First-principles data

* hydroxyl-covered monoclinic ZrO2(-111) with a bridging OH density of 4.5 × 10¹⁴ cm⁻², B atom (in B2H6; bonded to 4 H, and to Zr of the surface) of reacted B2H6 (rearranged), at a coverage of 0.75/nm²: r2SCAN+rVV10 (remark: other products may be lower) minimum B–H bond length 1.20 Å, maximum B–H bond length 1.30 Å, length of the B-Zr bond to the substrate 2.84 Å, height along the surface normal, measured from the adsorbate-free slab's topmost heavy atom 1.2 Å
* clean (110) surface of RuAl, B atom (bonded to 4 H and B, and to Ru of the surface) of intact adsorbed B2H6, at a coverage of 1.00/nm²: r2SCAN+rVV10 (remark: at best metastable, as a reacted form is lower) minimum B–H bond length 1.25 Å, maximum B–H bond length 1.33 Å, bond distance R(B–B) 1.74 Å, length of the B-Ru bond to the substrate 2.15 Å, height along the surface normal, measured from the adsorbate-free slab's topmost heavy atom 2.4 Å
* Ru(0001), with a quarter layer of O in hcp hollows (2×2), B atom (bonded to 4 H and B) of intact adsorbed B2H6, coverage 0.99 per nm²: r2SCAN+rVV10 (remark: at best metastable, as a reacted form is lower) minimum B–H bond length 1.19 Å, maximum B–H bond length 1.33 Å, bond distance R(B–B) 1.74 Å, height along the surface normal, measured from the adsorbate-free slab's topmost heavy atom 2.5 Å
* bare (111)-oriented rhodium surface, B atom (in B2H5; bonded to 3 H and B, and to 2 Rh of the surface; one of 2 alike) of reacted B2H6 (split into B2H5 (on Rh) and H (on Rh)), at a coverage of 1.01/nm²: r2SCAN+rVV10 (remark: other products may be lower) minimum B–H bond length 1.21 Å, maximum B–H bond length 1.40 Å, bond distance R(B–B) 1.85 Å, distance from B to the nearest surface Rh atom 2.14 Å, length of the longest bond from boron to surface rhodium 2.18 Å, height along the surface normal, measured from the adsorbate-free slab's topmost heavy atom 1.8 Å
* hydroxylated m-HfO2(-111) with terminal and bridging OH coverages of 2.3 and 2.3 nm⁻², B atom (in B2H6; bonded to 3 H, and to O of the surface) of reacted B2H6 (rearranged), at a coverage of 0.76/nm²: r2SCAN+rVV10 (remark: other products may be lower) minimum B–H bond length 1.19 Å, maximum B–H bond length 1.35 Å, length of the B-O bond to the substrate 1.46 Å, height along the surface normal, measured from the adsorbate-free slab's topmost heavy atom 0.9 Å
* amorphous Al2O3 with 7.2 OH per nm², B atom (bonded to 3 H, and to O of the surface) of intact adsorbed BH3, coverage 0.90 per nm²: r2SCAN+rVV10 (remark: one small patch, and a learned potential made the glass; the surface is metastable, as it has a lower form; a bond of the surface opens) minimum B–H bond length 1.21 Å, maximum B–H bond length 1.23 Å, length of the B-O bond to the substrate 1.58 Å, height along the surface normal, measured from the adsorbate-free slab's topmost heavy atom -0.2 Å
* unpassivated silicon (100) in the p(2×2) tilted-dimer structure, B atom (in B2H6; bonded to 3 H, and to Si of the surface) of reacted B2H6 (rearranged), at a coverage of 0.85/nm²: r2SCAN+rVV10 (remark: other products may be lower) minimum B–H bond length 1.19 Å, maximum B–H bond length 1.34 Å, length of the B-Si bond to the substrate 2.03 Å, height along the surface normal, measured from the adsorbate-free slab's topmost heavy atom 1.8 Å